Compound & Space group & Case & Functional & net spin moment [μ_B/atom] \\
\hline
Mn-Co-Al compound Mn4CoAl5 & No. 123 & biaxially strained by +1% in the (001) plane & WC & 0.9 \\
Mo2 S1 Te7 V2 & No. 156 & uniaxially strained by -0.5% along [0001] & TASK & 0.2 \\